Simulation summary

Formula	Case	Functional	net spin magnetization summed over all Hf sites [electrons]	net spin magnetization summed over all O sites [electrons]	net spin magnetization summed over all Os sites [electrons]
monoclinic HfO2	Os on the Hf site (Os_Hf), defect charge +3, electron spin 1/2, point symmetry ~C1	DD-PBE0 on HSE06 geometries	0.01	0.33	0.66